Computed values

Task: estimate the MS2 result for Ca2PdPtGa4Sn2 in #38 (remark: doubtful: it includes the strain energy of another functional's geometry).
Answer: formation energy referenced to the I4mm phases of CaPdGa2Sn and CaPtGa2Sn 0.627 meV/atom